Computed values

rhombohedral V3W2C2N3 (space group R3m) was studied in LDA, where its DOS near EF (about ±0.2 eV) equals 0.614 states/eV per atom.

cubic LaCoZn3 (space group Pm-3m) (10 GPa) was studied in optB88-vdW+SOC, where its DOS near EF (about ±0.2 eV) equals 0.758 states/eV per atom and its highest spin magnetic moment among all atomic sites equals 0.001 μB.

Within rVV10, Ir7Ni2 (space group P-31m) is found to have a DOS near EF (about ±0.2 eV) of 1.239 states/eV per atom.

trigonal Ga2AlBP3Sb (space group P3m1) (under biaxial strain of +0.75% in the (0001) plane) was studied in HSE06, where its DOS near EF (about ±0.2 eV) equals 0.061 states/eV per atom.

Within LDA+SOC, MoGaOF2 (space group P4/mmm) is found to have a DOS near EF (about ±0.2 eV) of 0.623 states/eV per atom.

Within PBEsol, Cs2CrF2I4 (space group I4/mmm) is found to have a DOS near EF (about ±0.2 eV) of 0.942 states/eV per atom, a spin polarization near the Fermi level of 71.97 % and a highest spin magnetic moment among all atomic sites of 2.325 μB.

Within PBEsol, rhombohedral Mg2GaN (space group R-3m) is found to have a DOS near EF (about ±0.2 eV) of 0.274 states/eV per atom, an avg. Fermi velocity vF of 5.932 10⁵ m/s, a shear modulus (VRH average) of 34.00 GPa, a VRH Young's modulus of 87.02 GPa, a single-crystal elastic constant C11 of 168.2 GPa and a single-crystal elastic constant C12 of 46.74 GPa.

IrGe2 (space group Fm-3m) was studied in vdW-DF2, where its DOS near EF (about ±0.2 eV) equals 0.460 states/eV per atom, its avg. Fermi velocity vF equals 6.737 10⁵ m/s, its shear modulus (VRH average) equals 19.49 GPa, its VRH Young's modulus equals 55.30 GPa, its single-crystal elastic constant C11 equals 141.3 GPa and its single-crystal elastic constant C12 equals 99.77 GPa.

Within WC, cubic NbPt2 (space group Fd-3m) (lattice fixed to that of NbNi2) is found to have a DOS near EF (about ±0.2 eV) of 0.775 states/eV per atom.

Within r2SCAN, Ca2MgHgAs4 (space group I-4m2) (on the lattice of Ba2MgHgAs4) is found to have a DOS near EF (about ±0.2 eV) of 0.265 states/eV per atom.

Within PBEsol, monoclinic Ti3Te4 (space group C2/m) (1.5 GPa) is found to have a DOS near EF (about ±0.2 eV) of 0.778 states/eV per atom.

Within HSE06, monoclinic CaLa2TiP4 (space group P2/m) (lattice fixed to that of CaY2TiP4) is found to have a DOS near EF (about ±0.2 eV) of 0.111 states/eV per atom.

cubic perovskite BaNbO3 (under biaxial strain of +1% in the (111) plane) was studied in r2SCAN, where its DOS near EF (about ±0.2 eV) equals 0.257 states/eV per atom, its strain energy equals 2.384 meV per atom and its average in-plane normal stress (+ tensile, − compressive) equals 3.054 GPa.

orthorhombic YPd (space group Pnma) was studied in BEEF-vdW, where its DOS near EF (about ±0.2 eV) equals 0.672 states/eV per atom.

Within r2SCAN+rVV10, monoclinic PtVMoTe6 (space group Cm) is found to have a DOS near EF (about ±0.2 eV) of 0.323 states/eV per atom.

Pt2NiSi3 (space group R3m) (-3% biaxial strain in the (11-20) plane) was studied in HISS, where its DOS near EF (about ±0.2 eV) equals 0.286 states/eV per atom, its strain energy equals 16.73 meV per atom and its average in-plane normal stress (+ tensile, − compressive) equals -5.558 GPa.

monoclinic Mo4W5 (space group C2/m) (under biaxial strain of -3% in the (001) plane) was studied in TM, where its DOS near EF (about ±0.2 eV) equals 0.512 states/eV per atom.

Within PBEsol, tetragonal Cr2Co3Cu (space group P4/mmm) (lattice fixed to that of Cr2Rh3Cu) is found to have a DOS near EF (about ±0.2 eV) of 1.490 states/eV per atom.

tetragonal Sr2IrPt3In4 (space group P-4m2) was studied in LDA, where its DOS near EF (about ±0.2 eV) equals 0.505 states/eV per atom.

Within r2SCAN, tetragonal NbRu3 (space group I4/mmm) is found to have a DOS near EF (about ±0.2 eV) of 1.010 states/eV per atom and an avg. Fermi velocity vF of 4.614 10⁵ m/s.

Within r2SCAN, tetragonal InBi (indium bismuthide) (space group P4/mmm) (2 GPa) is found to have a DOS near EF (about ±0.2 eV) of 0.541 states/eV per atom.

Within PBEsol, CaSrV2O6 (space group I-42m) (at 4 GPa) is found to have a DOS near EF (about ±0.2 eV) of 0.317 states/eV per atom.

Within PBEsol+SOC, VRu4Ge3 (space group I4/mmm) is found to have a DOS near EF (about ±0.2 eV) of 0.506 states/eV per atom, a highest spin magnetic moment among all atomic sites of 0.809 μB and a maximum magnitude of the site-projected orbital moment of 0.002 μB.

Within HSE12, Zr3TiAs4 (space group P3m1) (at 7.5 GPa) is found to have a DOS near EF (about ±0.2 eV) of 0.232 states/eV per atom.